Simulation summary

DFT (PBEsol) gives SnGeSc₂Sb₂S₈ (C222) (remark: doubtful: the cell and its end members may not have kept one structure) an energy of mixing from SnScSbS4 and GeScSbS4 in the I-4m2 structure of -2.505 meV/atom.